| formula | case | functional | remark | decadic logarithm of the rate coefficient in s⁻¹ for reaction out of the adsorbed state at 250 °C |
|---|---|---|---|---|
| methylated amorphous SiO2 with 2.8 × 10¹⁴ Si-CH3/cm² and 1.4 × 10¹⁴ OH/cm² (SiOCH model) | reaction Hacac → acac* + H* (by O-H scission, opening one of the surface's Si-O bonds; Hacac = acetylacetone (enol)), 1.45 nm² surface unit cell, gas-phase pressure of 10 Pa | transition-state theory on HSE06-D3(BJ)//r²SCAN+rVV10 | r2SCAN+rVV10 missed its lab check on sticking probabilities; a lower path may exist; one patch of a glass that a learned potential made; the slab may have a lower form; with estimated vibrations | -4.7 |